Relaxed structures from a DFT study of these cases:
- tricarbonyl(trimethylenemethane)ruthenium adsorbed on a full inhibitor layer of 1,2-ethanedithiol (bound by ethanedithiol → C2H5S2* + ½ H2; 3.4 per nm²) on bare TiN(100)
- the reaction [C2H5S2]* + Ru(tmm)(CO)3 → [C2H5S2]Ru(tmm)(CO)2* + CO (Ru(tmm)(CO)3 = tricarbonyl(trimethylenemethane)ruthenium) at a full inhibitor layer of 1,2-ethanedithiol (bound by ethanedithiol → C2H5S2* + ½ H2; 3.4 per nm²) on bare TiN(100)
- the reaction Ru(tmm)(CO)3 → Ru(tmm)(CO)2* + CO* (Ru(tmm)(CO)3 = tricarbonyl(trimethylenemethane)ruthenium) at a full inhibitor layer of 1,2-ethanedithiol (bound by ethanedithiol → C2H5S2* + ½ H2; 3.4 per nm²) on bare TiN(100)
- tricarbonyl(trimethylenemethane)ruthenium adsorbed on a full inhibitor layer of 1,2-ethanedithiol (bound by ethanedithiol → C2H5S2* + ½ H2; 3.4 per nm²), less one molecule per cell, on bare TiN(100)
- the reaction Ru(tmm)(CO)3 → Ru(tmm)(CO)2* + CO* (Ru(tmm)(CO)3 = tricarbonyl(trimethylenemethane)ruthenium) at a full inhibitor layer of 1,2-ethanedithiol (bound by ethanedithiol → C2H5S2* + ½ H2; 3.4 per nm²), less one molecule per cell, on bare TiN(100)
- the reaction [C2H5S2]* + Ru(tmm)(CO)3 → [C2H5S2]Ru(tmm)(CO)2* + CO (Ru(tmm)(CO)3 = tricarbonyl(trimethylenemethane)ruthenium) at a full inhibitor layer of 1,2-ethanedithiol (bound by ethanedithiol → C2H5S2* + ½ H2; 3.4 per nm²), less one molecule per cell, on bare TiN(100)

They can include metastable forms and reference structures, such as a clean host or a free molecule. Learned potentials proposed many of the starting structures, and made any amorphous part.

A slab (C19H36N80O3RuS12Ti80), relaxed in r2SCAN+rVV10 with the first 80 atoms held:
231
Lattice="13.3585 0 0 0 13.3585 0 0 0 27.5" pbc="T T F"
N 0 0 6
N 6.679 0 6
Ti 4.676 0.668 6
Ti 11.355 0.668 6
N 2.672 1.336 6
N 9.351 1.336 6
Ti 0.668 2.004 6
Ti 7.347 2.004 6
N 5.343 2.672 6
N 12.023 2.672 6
Ti 3.34 3.34 6
Ti 10.019 3.34 6
N 1.336 4.008 6
N 8.015 4.008 6
Ti 6.011 4.676 6
Ti 12.691 4.676 6
N 4.008 5.343 6
N 10.687 5.343 6
Ti 2.004 6.011 6
Ti 8.683 6.011 6
N 0 6.679 6
N 6.679 6.679 6
Ti 4.676 7.347 6
Ti 11.355 7.347 6
N 2.672 8.015 6
N 9.351 8.015 6
Ti 0.668 8.683 6
Ti 7.347 8.683 6
N 5.343 9.351 6
N 12.023 9.351 6
Ti 3.34 10.019 6
Ti 10.019 10.019 6
N 1.336 10.687 6
N 8.015 10.687 6
Ti 6.011 11.355 6
Ti 12.691 11.355 6
N 4.008 12.023 6
N 10.687 12.023 6
Ti 2.004 12.691 6
Ti 8.683 12.691 6
Ti 0 0 8.112
Ti 6.679 0 8.112
N 4.676 0.668 8.112
N 11.355 0.668 8.112
Ti 2.672 1.336 8.112
Ti 9.351 1.336 8.112
N 0.668 2.004 8.112
N 7.347 2.004 8.112
Ti 5.343 2.672 8.112
Ti 12.023 2.672 8.112
N 3.34 3.34 8.112
N 10.019 3.34 8.112
Ti 1.336 4.008 8.112
Ti 8.015 4.008 8.112
N 6.011 4.676 8.112
N 12.691 4.676 8.112
Ti 4.008 5.343 8.112
Ti 10.687 5.343 8.112
N 2.004 6.011 8.112
N 8.683 6.011 8.112
Ti 0 6.679 8.112
Ti 6.679 6.679 8.112
N 4.676 7.347 8.112
N 11.355 7.347 8.112
Ti 2.672 8.015 8.112
Ti 9.351 8.015 8.112
N 0.668 8.683 8.112
N 7.347 8.683 8.112
Ti 5.343 9.351 8.112
Ti 12.023 9.351 8.112
N 3.34 10.019 8.112
N 10.019 10.019 8.112
Ti 1.336 10.687 8.112
Ti 8.015 10.687 8.112
N 6.011 11.355 8.112
N 12.691 11.355 8.112
Ti 4.008 12.023 8.112
Ti 10.687 12.023 8.112
N 2.004 12.691 8.112
N 8.683 12.691 8.112
N 13.357 -0.001 10.24
Ti 4.676 0.662 10.237
Ti 11.333 0.657 10.222
N 2.67 1.337 10.239
Ti 0.674 2.031 10.248
N 5.346 2.672 10.249
Ti 3.315 3.334 10.224
Ti 10.007 3.351 10.24
N 8.012 4.002 10.247
Ti 6.03 4.687 10.224
Ti 12.688 4.654 10.231
N 4.006 5.339 10.248
Ti 1.995 5.999 10.241
N 0.001 6.679 10.242
Ti 4.684 7.337 10.224
Ti 11.36 7.357 10.219
N 2.674 8.006 10.236
N 9.355 8.018 10.24
Ti 0.678 8.702 10.228
Ti 7.352 8.679 10.212
N 12.024 9.346 10.249
N 5.344 9.359 10.239
Ti 3.326 10.011 10.22
Ti 10.027 10.041 10.249
N 8.016 10.688 10.249
Ti 12.694 11.321 10.232
Ti 6.03 11.388 10.249
N 10.689 12.02 10.238
Ti 2.012 12.692 10.212
Ti 8.674 12.691 10.241
N 6.679 0.005 10.266
N 9.352 1.337 10.271
Ti 7.363 1.983 10.258
N 12.012 2.664 10.261
N 1.329 4.011 10.255
N 10.685 5.348 10.257
Ti 8.665 6.002 10.254
N 6.681 6.683 10.254
N 1.341 10.69 10.256
N 4.011 12.02 10.252
Ti 5.346 2.655 12.24
Ti -0.001 6.688 12.242
Ti 9.352 8.024 12.226
Ti 5.347 9.347 12.221
Ti 0.008 13.349 12.219
N 11.386 0.618 12.258
N 4.659 0.669 12.327
Ti 2.651 1.368 12.322
Ti 11.988 2.641 12.333
N 3.35 3.344 12.311
N 9.999 3.378 12.287
Ti 7.994 4.037 12.337
N 5.993 4.677 12.309
N 12.679 4.668 12.309
Ti 4.011 5.329 12.256
Ti 10.707 5.372 12.326
N 4.667 7.353 12.313
N 11.352 7.35 12.301
Ti 2.681 8.011 12.317
N 0.696 8.684 12.312
N 7.356 8.691 12.28
N 3.368 9.995 12.296
Ti 7.992 10.704 12.333
N 12.707 11.354 12.349
Ti 3.987 12.01 12.277
Ti 10.697 11.999 12.327
N 1.996 12.719 12.271
N 8.691 12.688 12.329
Ti 9.369 1.326 12.368
N 0.646 1.993 12.384
N 7.347 2.01 12.377
Ti 1.315 4.019 12.421
N 2.001 6.01 12.353
N 8.687 6.035 12.393
Ti 6.672 6.698 12.407
Ti 12.05 9.331 12.382
N 10.026 10.003 12.364
Ti 1.356 10.681 12.372
N 5.992 11.349 12.381
Ti 6.677 0.011 12.487
S 10.509 2.124 14.597
S 2.036 11.449 14.716
H 13.339 2.235 14.804
S 6.12 7.123 14.815
H 10.196 8.011 14.845
S 12.406 9.003 14.848
S 6.755 0.24 14.892
S 3.062 1.423 14.915
S 7.674 4.027 14.932
S 1.31 4.241 14.882
H 8.956 6.046 14.895
S 2.623 7.754 14.93
H 7.03 9.071 14.858
S 7.926 10.138 14.93
S 10.596 11.951 14.905
H 12.581 13.344 14.927
H 3.013 0.052 15.013
O 4.443 4.474 14.985
H 12.797 5.123 14.951
S 11.414 5.365 15.021
H 11.421 10.82 15.003
H 5.319 11.638 14.986
H 8.833 3.275 15.109
H 1.31 8.086 15.09
H 4.185 9.527 15.245
C 0.616 2.699 15.556
C 8.328 5.577 15.65
C 10.996 8.13 15.586
C 11.757 13.15 15.621
C 6.018 12.126 15.671
C 3.329 9.184 15.83
C 11.011 1.058 15.986
C 1.651 1.709 16.053
C 4.361 4.449 16.125
C 7.264 6.544 16.109
C 2.352 10.311 16.102
H 1.195 0.73 16.23
C 11.374 6.782 16.178
C 7.048 11.135 16.187
H 13.339 2.981 16.4
H 10.581 8.765 16.375
H 10.105 0.806 16.543
H 8.947 5.271 16.496
H 7.775 7.417 16.534
H 1.398 9.918 16.462
H 5.436 12.479 16.531
H 12.182 12.681 16.513
H 11.639 1.676 16.632
H 12.358 6.823 16.646
H 7.83 11.659 16.739
H 3.711 8.779 16.768
H 6.659 6.094 16.897
H 10.65 6.507 16.949
H 6.582 10.402 16.853
H 2.775 10.931 16.898
H 2.106 2.061 16.979
H 5.086 1.725 17.297
H 6.899 3.346 17.538
Ru 4.278 4.354 18.04
C 4.627 2.136 18.19
C 2.373 4.386 18.198
C 6.407 3.74 18.419
O 1.241 4.4 18.372
C 4.5 6.217 18.367
H 3.791 1.586 18.605
O 4.666 7.33 18.591
H 6.965 4.457 19.011
C 5.416 2.942 19.068
C 4.692 3.602 20.111
H 3.853 3.091 20.567
H 5.217 4.31 20.742

A slab (C12H30N80S12Ti80), relaxed in r2SCAN+rVV10 with the first 80 atoms held:
214
Lattice="13.3585 0 0 0 13.3585 0 0 0 25" pbc="T T F"
N 0 0 6
N 6.679 0 6
Ti 4.676 0.668 6
Ti 11.355 0.668 6
N 2.672 1.336 6
N 9.351 1.336 6
Ti 0.668 2.004 6
Ti 7.347 2.004 6
N 5.343 2.672 6
N 12.023 2.672 6
Ti 3.34 3.34 6
Ti 10.019 3.34 6
N 1.336 4.008 6
N 8.015 4.008 6
Ti 6.011 4.676 6
Ti 12.691 4.676 6
N 4.008 5.343 6
N 10.687 5.343 6
Ti 2.004 6.011 6
Ti 8.683 6.011 6
N 0 6.679 6
N 6.679 6.679 6
Ti 4.676 7.347 6
Ti 11.355 7.347 6
N 2.672 8.015 6
N 9.351 8.015 6
Ti 0.668 8.683 6
Ti 7.347 8.683 6
N 5.343 9.351 6
N 12.023 9.351 6
Ti 3.34 10.019 6
Ti 10.019 10.019 6
N 1.336 10.687 6
N 8.015 10.687 6
Ti 6.011 11.355 6
Ti 12.691 11.355 6
N 4.008 12.023 6
N 10.687 12.023 6
Ti 2.004 12.691 6
Ti 8.683 12.691 6
Ti 0 0 8.112
Ti 6.679 0 8.112
N 4.676 0.668 8.112
N 11.355 0.668 8.112
Ti 2.672 1.336 8.112
Ti 9.351 1.336 8.112
N 0.668 2.004 8.112
N 7.347 2.004 8.112
Ti 5.343 2.672 8.112
Ti 12.023 2.672 8.112
N 3.34 3.34 8.112
N 10.019 3.34 8.112
Ti 1.336 4.008 8.112
Ti 8.015 4.008 8.112
N 6.011 4.676 8.112
N 12.691 4.676 8.112
Ti 4.008 5.343 8.112
Ti 10.687 5.343 8.112
N 2.004 6.011 8.112
N 8.683 6.011 8.112
Ti 0 6.679 8.112
Ti 6.679 6.679 8.112
N 4.676 7.347 8.112
N 11.355 7.347 8.112
Ti 2.672 8.015 8.112
Ti 9.351 8.015 8.112
N 0.668 8.683 8.112
N 7.347 8.683 8.112
Ti 5.343 9.351 8.112
Ti 12.023 9.351 8.112
N 3.34 10.019 8.112
N 10.019 10.019 8.112
Ti 1.336 10.687 8.112
Ti 8.015 10.687 8.112
N 6.011 11.355 8.112
N 12.691 11.355 8.112
Ti 4.008 12.023 8.112
Ti 10.687 12.023 8.112
N 2.004 12.691 8.112
N 8.683 12.691 8.112
Ti 4.678 0.656 10.233
Ti 11.336 0.659 10.22
N 2.674 1.335 10.24
N 5.349 2.671 10.246
Ti 3.324 3.332 10.225
Ti 10.013 3.354 10.237
N 1.335 4.009 10.243
N 8.016 4.002 10.247
Ti 6.037 4.687 10.218
Ti 12.693 4.662 10.234
N 4.004 5.34 10.243
Ti 4.684 7.337 10.223
Ti 11.372 7.362 10.22
N 2.668 8.006 10.239
N 9.355 8.021 10.24
Ti 0.667 8.687 10.241
Ti 7.346 8.677 10.211
N 5.341 9.357 10.238
N 12.022 9.352 10.248
Ti 3.322 10.006 10.22
Ti 10.024 10.046 10.247
N 8.014 10.688 10.249
Ti 12.695 11.325 10.233
N 10.688 12.024 10.238
Ti 2.015 12.694 10.213
Ti 8.674 12.692 10.241
N -0.001 13.356 10.239
N 6.68 0.004 10.263
N 9.356 1.34 10.272
Ti 0.671 2.021 10.25
Ti 7.365 1.983 10.256
N 12.016 2.666 10.264
N 10.687 5.351 10.267
Ti 1.978 6.012 10.25
Ti 8.667 6.004 10.255
N 6.681 6.682 10.252
N 13.353 6.676 10.264
N 1.338 10.686 10.256
Ti 6.027 11.385 10.251
N 4.01 12.015 10.254
Ti 5.344 2.657 12.235
Ti 4.021 5.346 12.236
Ti 9.354 8.027 12.224
Ti 5.339 9.339 12.22
Ti 0.007 13.351 12.22
N 11.382 0.626 12.259
N 4.668 0.663 12.319
Ti 2.663 1.354 12.318
N 3.365 3.344 12.321
N 10.004 3.386 12.291
Ti 1.355 3.999 12.333
Ti 7.992 4.032 12.339
N 12.702 4.633 12.289
N 5.993 4.671 12.302
Ti 10.702 5.363 12.345
Ti 13.316 6.669 12.345
N 4.663 7.35 12.319
N 11.33 7.392 12.261
Ti 2.658 8.003 12.321
N 0.679 8.68 12.329
N 7.349 8.685 12.292
N 3.362 9.987 12.29
Ti 7.989 10.698 12.325
Ti 3.987 11.999 12.286
Ti 10.683 12.015 12.332
N 1.997 12.718 12.273
N 8.689 12.692 12.312
Ti 9.384 1.347 12.361
N 0.658 1.989 12.398
N 7.352 2.008 12.37
Ti 12.005 2.646 12.356
N 1.999 6.003 12.361
N 8.691 6.035 12.402
Ti 6.682 6.695 12.412
Ti 12.05 9.359 12.389
N 10.018 10.014 12.361
Ti 1.361 10.687 12.356
N 5.991 11.345 12.382
N 12.706 11.365 12.354
Ti 6.683 0.008 12.484
S 10.641 2.234 14.624
S 12.096 5.798 14.626
S 2.152 11.482 14.703
S 6.102 6.934 14.826
H 12.608 13.312 14.836
S 6.799 0.223 14.869
S 3.252 1.364 14.921
H 0.236 2.221 14.894
S 7.62 3.953 14.933
S 1.66 4.153 14.938
H 9.054 5.882 14.888
S 2.492 7.832 14.929
H 10.219 8.119 14.878
H 6.988 9.09 14.873
S 12.333 9.302 14.879
S 7.904 10.116 14.941
S 10.516 12.083 14.883
H 0.494 4.935 15.032
H 1.235 8.358 15.032
H 11.306 10.869 14.991
H 5.326 11.651 15.009
H 3.116 13.343 14.951
H 8.726 3.151 15.111
H 4.243 9.433 15.189
C 8.387 5.456 15.637
C 11.043 8.235 15.592
C 11.799 13.176 15.563
C 0.881 2.665 15.651
C 6.04 12.139 15.678
C 3.381 9.172 15.805
C 11.187 1.14 15.976
C 11.593 6.885 15.998
C 1.917 1.678 16.137
C 7.347 6.463 16.08
C 2.526 10.385 16.109
C 7.06 11.141 16.199
H 1.449 0.712 16.345
H 7.87 7.368 16.408
H 12.226 12.66 16.427
H 0.265 3.005 16.486
H 8.982 5.126 16.491
H 10.629 8.751 16.463
H 5.476 12.521 16.536
H 10.312 0.955 16.603
H 11.908 1.703 16.572
H 10.843 6.338 16.575
H 12.47 7.021 16.637
H 1.583 10.081 16.571
H 3.758 8.724 16.727
H 7.862 11.66 16.726
H 3.066 11.002 16.834
H 6.785 6.072 16.932
H 6.596 10.426 16.885
H 2.408 2.041 17.041

A slab (C19H36N80O3RuS12Ti80), relaxed in r2SCAN+rVV10 with the first 80 atoms held:
231
Lattice="13.3585 0 0 0 13.3585 0 0 0 27.5" pbc="T T F"
N 0 0 6
N 6.679 0 6
Ti 4.676 0.668 6
Ti 11.355 0.668 6
N 2.672 1.336 6
N 9.351 1.336 6
Ti 0.668 2.004 6
Ti 7.347 2.004 6
N 5.343 2.672 6
N 12.023 2.672 6
Ti 3.34 3.34 6
Ti 10.019 3.34 6
N 1.336 4.008 6
N 8.015 4.008 6
Ti 6.011 4.676 6
Ti 12.691 4.676 6
N 4.008 5.343 6
N 10.687 5.343 6
Ti 2.004 6.011 6
Ti 8.683 6.011 6
N 0 6.679 6
N 6.679 6.679 6
Ti 4.676 7.347 6
Ti 11.355 7.347 6
N 2.672 8.015 6
N 9.351 8.015 6
Ti 0.668 8.683 6
Ti 7.347 8.683 6
N 5.343 9.351 6
N 12.023 9.351 6
Ti 3.34 10.019 6
Ti 10.019 10.019 6
N 1.336 10.687 6
N 8.015 10.687 6
Ti 6.011 11.355 6
Ti 12.691 11.355 6
N 4.008 12.023 6
N 10.687 12.023 6
Ti 2.004 12.691 6
Ti 8.683 12.691 6
Ti 0 0 8.112
Ti 6.679 0 8.112
N 4.676 0.668 8.112
N 11.355 0.668 8.112
Ti 2.672 1.336 8.112
Ti 9.351 1.336 8.112
N 0.668 2.004 8.112
N 7.347 2.004 8.112
Ti 5.343 2.672 8.112
Ti 12.023 2.672 8.112
N 3.34 3.34 8.112
N 10.019 3.34 8.112
Ti 1.336 4.008 8.112
Ti 8.015 4.008 8.112
N 6.011 4.676 8.112
N 12.691 4.676 8.112
Ti 4.008 5.343 8.112
Ti 10.687 5.343 8.112
N 2.004 6.011 8.112
N 8.683 6.011 8.112
Ti 0 6.679 8.112
Ti 6.679 6.679 8.112
N 4.676 7.347 8.112
N 11.355 7.347 8.112
Ti 2.672 8.015 8.112
Ti 9.351 8.015 8.112
N 0.668 8.683 8.112
N 7.347 8.683 8.112
Ti 5.343 9.351 8.112
Ti 12.023 9.351 8.112
N 3.34 10.019 8.112
N 10.019 10.019 8.112
Ti 1.336 10.687 8.112
Ti 8.015 10.687 8.112
N 6.011 11.355 8.112
N 12.691 11.355 8.112
Ti 4.008 12.023 8.112
Ti 10.687 12.023 8.112
N 2.004 12.691 8.112
N 8.683 12.691 8.112
N -0.001 0 10.24
Ti 4.674 0.665 10.235
Ti 11.334 0.658 10.224
N 2.671 1.341 10.243
N 5.345 2.673 10.249
Ti 10.011 3.35 10.238
Ti 3.321 3.351 10.242
N 8.009 4.001 10.247
Ti 6.011 4.691 10.235
Ti 12.684 4.659 10.246
N 4.005 5.34 10.223
N 0.003 6.679 10.247
Ti 4.677 7.325 10.225
Ti 11.355 7.353 10.213
N 2.673 8.008 10.234
N 9.353 8.016 10.239
Ti 0.675 8.704 10.225
Ti 7.35 8.678 10.214
N 12.022 9.346 10.246
N 5.344 9.356 10.238
Ti 3.326 10.01 10.216
Ti 10.026 10.039 10.249
N 8.017 10.687 10.249
Ti 12.695 11.324 10.227
Ti 6.033 11.389 10.244
N 4.011 12.02 10.249
N 10.689 12.02 10.239
Ti 2.01 12.691 10.21
Ti 8.676 12.69 10.241
N 6.68 0.005 10.263
N 9.354 1.336 10.27
Ti 0.677 2.029 10.251
Ti 7.367 1.982 10.254
N 12.015 2.665 10.264
N 1.329 4.014 10.28
N 10.685 5.346 10.256
Ti 2.01 6.001 10.255
Ti 8.669 5.997 10.256
N 6.68 6.681 10.256
N 1.34 10.69 10.255
Ti 5.349 2.645 12.239
Ti 13.355 6.69 12.249
Ti 9.351 8.02 12.227
Ti 5.346 9.347 12.218
Ti 0.009 13.346 12.219
N 11.389 0.617 12.261
N 4.661 0.666 12.323
Ti 2.655 1.368 12.333
Ti 11.991 2.642 12.332
N 3.342 3.333 12.325
N 10.002 3.374 12.284
Ti 7.993 4.031 12.344
N 6.011 4.672 12.3
N 12.684 4.672 12.343
Ti 4.002 5.332 12.308
Ti 10.704 5.368 12.337
N 11.346 7.346 12.284
N 4.668 7.363 12.301
Ti 2.678 8.025 12.315
N 0.694 8.691 12.306
N 7.351 8.686 12.292
N 3.369 10 12.291
Ti 7.991 10.696 12.331
N 12.706 11.352 12.34
Ti 3.991 12.01 12.267
Ti 10.696 11.999 12.327
N 1.998 12.717 12.268
N 8.696 12.685 12.326
Ti 9.371 1.323 12.372
N 0.652 1.995 12.378
N 7.35 2.002 12.368
Ti 1.317 4.039 12.408
N 1.989 6.02 12.363
N 8.684 6.031 12.398
Ti 6.678 6.697 12.398
Ti 12.048 9.332 12.375
N 10.025 10.001 12.364
Ti 1.355 10.684 12.382
N 5.992 11.349 12.372
Ti 6.681 0.005 12.487
C 4.297 4.859 14.458
S 10.474 2.1 14.596
H 0.117 2.183 14.592
H 10.102 8.071 14.708
S 2.001 11.435 14.705
S 6.049 7.074 14.812
S 12.375 8.906 14.805
S 6.769 0.226 14.872
S 3.071 1.405 14.942
S 7.638 3.921 14.918
S 2.591 7.759 14.886
H 6.994 9.074 14.888
S 7.887 10.13 14.943
S 10.599 11.903 14.907
H 3.117 0.039 15.007
H 12.527 0.004 15.029
H 12.632 5.149 15.046
S 11.262 5.363 15.02
H 8.811 6.011 15.001
H 11.459 10.809 14.998
H 5.298 11.647 14.987
H 8.834 3.213 15.083
H 1.261 8 15.056
S 1.261 4.203 15.166
O 4.562 4.265 15.389
H 4.117 9.493 15.439
C 0.578 2.546 15.508
C 10.872 8.153 15.487
C 8.183 5.472 15.709
C 6.001 12.137 15.666
C 11.68 13.141 15.684
C 3.191 9.152 15.905
H 1.141 0.532 16.029
C 10.869 1.021 16.007
C 1.581 1.532 16.004
C 11.111 6.804 16.133
C 2.2 10.283 16.099
C 7.047 6.36 16.157
H 10.461 8.836 16.236
C 7.021 11.142 16.194
H 13.15 2.658 16.253
H 1.221 9.89 16.376
H 9.919 0.738 16.469
H 5.424 12.514 16.517
H 8.779 5.163 16.57
H 12.069 12.684 16.597
H 11.411 1.641 16.724
H 12.016 6.812 16.733
H 7.473 7.189 16.733
H 7.808 11.663 16.742
H 6.368 5.814 16.819
H 10.28 6.569 16.8
H 3.443 8.711 16.873
H 6.55 10.419 16.867
H 2.555 10.893 16.935
H 1.935 1.798 16.998
H 4.242 5.635 17.095
H 3.665 3.202 17.519
Ru 1.465 5.084 17.636
C 0.837 6.836 17.615
O 0.581 7.947 17.827
C 3.568 5.875 17.901
C 13.181 4.272 18.047
C 3.006 3.539 18.311
H 3.595 6.897 18.262
O 12.176 3.84 18.419
C 3.159 4.862 18.816
H 2.628 2.779 18.985
C 2.107 5.279 19.703
H 2.113 6.297 20.076
H 1.663 4.544 20.364

A slab (C19H36N80O3RuS12Ti80), relaxed in r2SCAN+rVV10 with the first 80 atoms held:
231
Lattice="13.3585 0 0 0 13.3585 0 0 0 27.5" pbc="T T F"
N 0 0 6
N 6.679 0 6
Ti 4.676 0.668 6
Ti 11.355 0.668 6
N 2.672 1.336 6
N 9.351 1.336 6
Ti 0.668 2.004 6
Ti 7.347 2.004 6
N 5.343 2.672 6
N 12.023 2.672 6
Ti 3.34 3.34 6
Ti 10.019 3.34 6
N 1.336 4.008 6
N 8.015 4.008 6
Ti 6.011 4.676 6
Ti 12.691 4.676 6
N 4.008 5.343 6
N 10.687 5.343 6
Ti 2.004 6.011 6
Ti 8.683 6.011 6
N 0 6.679 6
N 6.679 6.679 6
Ti 4.676 7.347 6
Ti 11.355 7.347 6
N 2.672 8.015 6
N 9.351 8.015 6
Ti 0.668 8.683 6
Ti 7.347 8.683 6
N 5.343 9.351 6
N 12.023 9.351 6
Ti 3.34 10.019 6
Ti 10.019 10.019 6
N 1.336 10.687 6
N 8.015 10.687 6
Ti 6.011 11.355 6
Ti 12.691 11.355 6
N 4.008 12.023 6
N 10.687 12.023 6
Ti 2.004 12.691 6
Ti 8.683 12.691 6
Ti 0 0 8.112
Ti 6.679 0 8.112
N 4.676 0.668 8.112
N 11.355 0.668 8.112
Ti 2.672 1.336 8.112
Ti 9.351 1.336 8.112
N 0.668 2.004 8.112
N 7.347 2.004 8.112
Ti 5.343 2.672 8.112
Ti 12.023 2.672 8.112
N 3.34 3.34 8.112
N 10.019 3.34 8.112
Ti 1.336 4.008 8.112
Ti 8.015 4.008 8.112
N 6.011 4.676 8.112
N 12.691 4.676 8.112
Ti 4.008 5.343 8.112
Ti 10.687 5.343 8.112
N 2.004 6.011 8.112
N 8.683 6.011 8.112
Ti 0 6.679 8.112
Ti 6.679 6.679 8.112
N 4.676 7.347 8.112
N 11.355 7.347 8.112
Ti 2.672 8.015 8.112
Ti 9.351 8.015 8.112
N 0.668 8.683 8.112
N 7.347 8.683 8.112
Ti 5.343 9.351 8.112
Ti 12.023 9.351 8.112
N 3.34 10.019 8.112
N 10.019 10.019 8.112
Ti 1.336 10.687 8.112
Ti 8.015 10.687 8.112
N 6.011 11.355 8.112
N 12.691 11.355 8.112
Ti 4.008 12.023 8.112
Ti 10.687 12.023 8.112
N 2.004 12.691 8.112
N 8.683 12.691 8.112
N 0.001 0 10.239
Ti 4.67 0.651 10.234
Ti 11.337 0.661 10.218
N 2.669 1.336 10.238
Ti 7.363 1.981 10.239
N 5.348 2.671 10.242
Ti 3.318 3.329 10.212
Ti 10.015 3.357 10.241
N 8.014 4.002 10.249
Ti 6.036 4.697 10.24
Ti 12.689 4.656 10.23
N 4.007 5.336 10.239
N 10.689 5.35 10.246
Ti 1.991 5.998 10.221
Ti 8.673 6.004 10.235
Ti 4.68 7.337 10.216
Ti 11.355 7.355 10.234
N 2.671 8.008 10.228
N 9.354 8.02 10.237
Ti 0.674 8.698 10.248
Ti 7.353 8.666 10.233
N 5.347 9.356 10.235
Ti 3.329 10.018 10.212
Ti 12.69 11.327 10.244
N 10.688 12.02 10.236
Ti 2.017 12.692 10.219
Ti 8.677 12.686 10.243
N 6.678 0.003 10.261
N 9.354 1.339 10.269
Ti 0.67 2.034 10.25
N 12.015 2.665 10.262
N 1.331 4.009 10.257
N 6.68 6.681 10.254
N 13.357 6.681 10.25
N 12.023 9.348 10.274
Ti 10.023 10.039 10.255
N 1.337 10.69 10.264
N 8.011 10.685 10.253
Ti 6.018 11.386 10.251
N 4.007 12.017 10.261
Ti 5.354 2.658 12.228
Ti 3.995 5.33 12.234
Ti 9.343 8.024 12.234
Ti 5.353 9.339 12.216
Ti 0.005 13.355 12.219
N 11.38 0.623 12.252
N 4.654 0.665 12.32
Ti 9.378 1.338 12.345
Ti 2.674 1.375 12.322
N 7.353 2.014 12.335
N 3.362 3.338 12.282
N 10.002 3.379 12.288
Ti 8.005 4.023 12.336
N 12.688 4.665 12.314
Ti 10.698 5.371 12.324
N 2.01 6.022 12.296
N 8.693 6.021 12.335
Ti 0.012 6.687 12.256
N 4.672 7.34 12.3
N 11.358 7.357 12.315
Ti 2.673 8.018 12.297
N 7.345 8.686 12.339
N 3.371 9.972 12.252
Ti 7.983 10.713 12.331
Ti 3.974 11.998 12.338
Ti 10.689 12.007 12.322
N 1.984 12.729 12.269
N 8.685 12.695 12.324
Ti 6.674 0.017 12.447
N 0.653 2.002 12.403
Ti 11.998 2.649 12.362
Ti 1.312 4.014 12.439
N 5.994 4.672 12.355
Ti 6.657 6.673 12.433
N 0.683 8.681 12.387
Ti 12.05 9.34 12.384
N 10.015 10.012 12.365
Ti 1.355 10.678 12.362
N 5.985 11.353 12.386
N 12.71 11.358 12.383
H 9.803 8.1 14.414
S 10.669 2.219 14.602
H 5.47 4.103 14.636
S 2.474 11.499 14.595
S 6.74 0.467 14.829
S 1.698 4.634 14.766
H 4.681 9.486 14.792
H 12.674 13.26 14.793
S 2.959 1.597 14.935
H 0.565 1.766 14.854
S 11.369 5.561 14.851
S 6.731 7.002 14.88
S 3.004 7.793 14.873
S 10.533 12.127 14.874
S 7.856 3.984 15.02
S 7.888 10.406 15.007
H 2.871 0.236 15.117
H 7.094 9.304 15.108
H 11.137 10.897 15.106
H 5.277 11.928 15.114
H 7.784 2.642 15.192
S 11.953 8.89 15.165
H 10.875 4.349 15.254
H 1.808 8.077 15.427
C 10.338 8.072 15.372
C 6.117 4.311 15.489
C 3.927 9.222 15.539
C 11.863 13.175 15.525
C 1.305 1.977 15.625
C 6.016 12.432 15.742
C 11.315 1.164 15.937
C 5.941 5.744 15.949
H 9.331 6.274 15.915
C 10.356 6.653 15.888
C 3.074 10.408 15.925
C 1.215 3.427 16.045
H 4.87 5.954 16.026
H 9.726 8.68 16.036
H 0.182 3.646 16.335
H 5.865 3.611 16.288
C 7.058 11.457 16.254
H 12.099 1.728 16.449
H 4.466 8.844 16.411
H 12.259 12.654 16.393
H 1.153 1.304 16.473
H 2.211 10.057 16.49
H 10.496 1.017 16.646
H 3.652 11.047 16.598
H 5.488 12.849 16.605
H 7.867 11.996 16.75
H 1.855 3.619 16.91
H 6.389 5.876 16.936
H 10.799 6.621 16.882
H 6.628 10.754 16.971
H 9.805 10.558 17.4
C 0.266 11.002 17.425
Ru 12.488 9.527 17.588
O 0.908 11.951 17.592
C 0.453 8.208 17.792
O 1.254 7.41 18.02
H 9.932 8.184 18.058
C 10.645 10.76 18.056
H 10.836 11.805 18.272
C 10.806 8.419 18.653
C 11.012 9.78 19.026
H 11.144 7.641 19.327
O 7.362 10.171 19.544
C 12.251 10.022 19.705
H 12.524 11.042 19.945
C 7.923 9.608 20.342
H 12.626 9.265 20.383
